Simulation summary

Q: What does B3LYP give for a neutral V_{P} center (site 3 of 4) in Al5As4Ga3P4 [R3m] (periodic cell with 48 atoms) (remark: doubtful)?
A: The total spin moment per cell is 0.500 μ_B and the maximum local spin moment is 0.055 μ_B.

Q: What does optB86b-vdW give for a neutral V_{Zr} center (4-fold site) in O8SiZr3 [I-42m] (periodic cell with 24 atoms)?
A: The total spin moment per cell is 4 μ_B and the maximum local spin moment is 0.595 μ_B.

Q: What does DFT (LDA) give for a Te_{I} center in bismuth selenoiodide (BiSeI) [P2_1/m] (1 out of 8) (remark: doubtful)?
A: The total spin moment per cell is 0.187 μ_B and the maximum local spin moment is 0.037 μ_B.

Task: estimate the DFT-PBEsol result for a Sc_{Ba} center in double perovskite barium indium tantalate (1 out of 8).
Answer: total spin moment per cell 1 μ_B and maximum local spin moment 0.313 μ_B

Q: What does DFT (r2SCAN) give for a neutral V_{B} center in B3CsH3 [Fm-3m] (periodic cell with 28 atoms)?
A: The total spin moment per cell is 0.999 μ_B and the maximum local spin moment is 0.136 μ_B.

Q: What does TASK give for an As_{S} center (site 1 of 5) in ordered Hf0.8Zr0.2S2 [C2/m] (5% As substitution) (remark: doubtful)?
A: The total spin moment per cell is 0.333 μ_B and the maximum local spin moment is 0.083 μ_B.

Task: estimate the DFT (LDA) result for a neutral Br interstitial in ZrBr2I2 [C2/c] (30-atom cell).
Answer: total spin moment per cell 1 μ_B and maximum local spin moment 0.353 μ_B

Task: estimate the mTASK result for a neutral V_{Ca} center in As2CaO8Sn [C2/m] (periodic cell with 48 atoms).
Answer: total spin moment per cell 2 μ_B and maximum local spin moment 0.757 μ_B

Q: What does HSE06+SOC give for a neutral Mo_{i} center in Cl5Fr2MoO [I4mm] (periodic cell with 36 atoms)?
A: The total spin moment per cell is 7.98 μ_B, the maximum local spin moment is 2.998 μ_B and the largest orbital moment magnitude on any atom is 0.043 μ_B.

Task: estimate the DFT-PBEsol result for a S_{Cl} center (site 1 of 2) in Cl5FRb2Re [I4mm] (1 out of 20).
Answer: total spin moment per cell 9 μ_B and maximum local spin moment 1.502 μ_B

Q: What does DFT-PBEsol give for a neutral W vacancy (site 2 of 3) in WSe2 [P-6m2] (36-atom cell) (remark: doubtful)?
A: The total spin moment per cell is 0.480 μ_B and the maximum local spin moment is 0.044 μ_B.

Q: What does r2SCAN+SOC give for a Rh_{Ca} center in davemaoite (calcium metasilicate) [Pm-3m] (1 out of 8)?
A: The total spin moment per cell is 2.981 μ_B, the maximum local spin moment is 2.404 μ_B and the largest orbital moment magnitude on any atom is 0.299 μ_B.

Task: estimate the GAM result for a Zn_{Si} center (site 4 of 4) in 8H-silicon carbide [P6_3mc] (3.12% Zn substitution) (remark: doubtful: the moment doesn't fit the electron count, so bands are partly filled on this k-mesh).
Answer: total spin moment per cell 0.625 μ_B and maximum local spin moment 0.076 μ_B

Task: estimate the DFT (r2SCAN) result for Zn substituting for Ge in post-perovskite MgGeO3 [Cmcm] (1 in 6).
Answer: total spin moment per cell 2 μ_B and maximum local spin moment 0.316 μ_B

Q: What does DFT-PBEsol give for a Bi_{Si} center (site 1 of 3) in Ni2Si3V [P-4m2] (8.33% Bi substitution) (remark: doubtful)?
A: The total spin moment per cell is 1.111 μ_B and the maximum local spin moment is 0.213 μ_B.

Q: What does DFT-PBEsol give for a Pb_{Co} center in double perovskite CoFeLa2O6 [R-3] (1 out of 4)?
A: The total spin moment per cell is 19 μ_B and the maximum local spin moment is 3.436 μ_B.